compound  space group  case  method  remark  isotropic ²⁹Si hyperfine parameter A_iso [MHz]  b(²⁹Si) (A∥ = a + 2b) [MHz]
α-quartz SiO2  -  Mg on the Si site complexed with Mg on the Si site, charge -1, spin 1/2, about C1 symmetry, nucleus: Si with 4 O at 1.60 to 1.70 Å, 2.63 Å from the atom with the most spin  PBEsol on HSE06 geometries  the isotropic part lacks core polarization  9.64  -0.68
c-Si  -  Sn substitutional complexed with Cu in an interstitial position, charge 0, spin 1/2, about C2v symmetry, nucleus: Si with 3 Si at 2.34 to 2.37 Å, 1 Cu at 2.44 Å and 1 Sn at 2.59 Å, 2.44 Å from the atom with the most spin, mean of 2 alike  hybrid DFT (HSE06)  probably depends on the cell's size; the isotropic part lacks core polarization  -28.6  0.34
zinc-blende SiGe  -  Fe on the Si site, an ordered alloy, charge -1, spin 5/2, about Td symmetry, nucleus: Si with 4 Ge at 2.39 to 2.40 Å, 7.85 Å from the atom with the most spin, mean of 12 alike  DD-PBE0 on HSE06 geometries  the ground state is unsure; the isotropic part lacks core polarization  -1.16  -0.28
4H-SiC  P63mc  Cl on C's site next to vanadium (V, which isn't a vacancy) on Si's site, 4H polytype, charge -1, spin 3/2, on the hexagonal site of C and the hexagonal site of Si, about Cs symmetry, nucleus: Si with 4 C at 1.84 to 1.91 Å, 2.78 Å from the atom with the most spin  PBEsol on HSE06 geometries  the isotropic part lacks core polarization  -12.1  0.82